Crystal, Space group, System, Functional, Result
CsNa3S2, C2/m, lattice fixed to that of CsAg3S2, hybrid DFT (HSE06), calculated minimum direct energy gap 3.087 eV
In2AlN3, Cmc21, -, PBEsol+D3, harmonic average of the effective mass of holes over crystal directions 0.314 m0
orthorhombic ZnSiN2, Pna21, at 5 GPa, DFT-LDA, calculated VBM–CBM gap 4.1 eV
GeSi5, C2/m, -1.5% uniaxial strain along [010], DFT-LDA, E_strain 2.404 meV atom⁻¹; longitudinal stress in uniaxial tension (+) or compression (−) -2.563 GPa
Mg3S2Se, Immm, -, MACE-MPA-0 (machine-learned potential), formation energy per atom -1.4 eV atom⁻¹
Ta3Nb5N8, Pm, pressure: 16 GPa, DFT (PBEsol), a-axis length 5.041 Å; b-axis lattice constant 5.452 Å; c 5.829 Å; crystal density 11.60 g cm⁻³; nearest-neighbor distance averaged over all atoms 2.156 Å; shortest center-to-vertex distance in the N coordination polyhedron 2.150 Å
HfTiO4 (hafnium titanate), P21/c, +2% [100] uniaxial strain, DFT (PBEsol), E_strain 2.545 meV atom⁻¹; longitudinal stress in uniaxial tension (+) or compression (−) 3.609 GPa
Li4Cu2AgAl, R-3m, -, DFT (PBEsol), crystal density 4.454 g cm⁻³; nearest-neighbor distance averaged over all atoms 2.547 Å; a-axis length 4.240 Å; c 20.81 Å; mean bond length between the Cu site and its 14 nearest neighbours 2.775 Å